Calculated properties

| crystal | symmetry | theory | result |
|---|---|---|---|
| Ti<sub>2</sub>VIr<sub>5</sub> | Pbam, no. 55 | r2SCAN | bandgap calculated with spin–orbit coupling (SOC) 0.00 eV |
| Sc<sub>4</sub>ZnGeC<sub>2</sub> | P-6m2, no. 187 | r2SCAN | mean atomic volume 16.9 Å3/atom |
| TaPd<sub>4</sub>Pt<sub>4</sub> | I4/mmm, no. 139 | r2SCAN | E<sub>f</sub> -0.40 eV per atom |
| KNpVBr<sub>6</sub> | P-31c, no. 163 | r²SCAN+U | E<sub>f</sub> -1.70 eV per atom |